* Cd(CH4N2S)2(SCN)2·2H2O in P-1, #2: r2SCAN+rVV10 single-crystal elastic constant C11 45.7 GPa, single-crystal elastic constant C12 8.1 GPa, single-crystal elastic constant C13 12.0 GPa, single-crystal elastic constant C22 25.0 GPa, single-crystal elastic constant C23 12.4 GPa, single-crystal elastic constant C33 34.5 GPa
* InS3Sc6 in P21/m, #11: r2SCAN single-crystal elastic constant C44 47.8 GPa, single-crystal elastic constant C55 42.7 GPa, single-crystal elastic constant C66 30.4 GPa, single-crystal elastic constant C15 -7.0 GPa, single-crystal elastic constant C25 9.1 GPa, single-crystal elastic constant C35 -15.0 GPa